crystal  symmetry  theory  remark  result
B4CuHo2O10  P2_1/c  DFT-r2SCAN  -  effective electron mass at 20° to the [101] direction 12 m0; electron mass parallel to the b-axis 23 m0; effective electron mass at 18° to the [10−1] direction 26 m0
InSrZn2  Pmma  DFT-r2SCAN  -  PDOS(E_F) of strontium 4d orbitals per eV per atom of Sr 0.54; PDOS(E_F) of zinc 3d orbitals per eV per atom of Zn 0.009; PDOS(E_F) of indium 5s orbitals per eV per atom of In 0.051; PDOS(E_F) of indium 5p orbitals per eV per atom of In 0.65
B5Ca3La3O15  P6_3mc  DFT-r2SCAN  -  O 2p electron count per atom (filled states) 5.0; centre of gravity of the occupied O 2p states with respect to the top of the valence band -2.57 eV
gallium(III) sulfide (Ga2S3)  P6_122  r2SCAN shifted to the HSE06 gap  -  direct-transition absorption onset at α = 1 × 10⁴ cm⁻¹ 3.55 eV; theoretical blueshift of the absorption onset from the bandgap 0.51 eV; direct-transition absorption onset at α = 10 × 10⁴ cm⁻¹ 4.18 eV; 589 nm absorption coefficient due to k-conserving transitions 0.00 per μm; η_max of an ideal 0.5 μm thick solar cell (direct transitions only) 1.9 %
Ca3In2O18Se6  R-3c  DFT-r2SCAN  -  formation energy -1.65 eV/atom
SmDyCF2  P3m1  r2SCAN shifted to the HSE06 gap  4f levels left out  theoretical blueshift of the absorption onset from the bandgap 0.12 eV; direct-transition absorption onset at α = 10 × 10⁴ cm⁻¹ 2.08 eV; 589 nm absorption coefficient due to k-conserving transitions 11 per μm; η_max of an ideal 0.5 μm thick solar cell (direct transitions only) 22.5 %
Co4MnTi  F-43m  DFT-r2SCAN  -  magnetic moment at the Ti site -0.78 μB; magnetic moment at the Mn site 3.72 μB; magnetic moment at the Co site 1.75 μB
BiCu2F8K  I422  DFT-r2SCAN  -  Cu spin moment magnitude (with SOC) 0.75 μB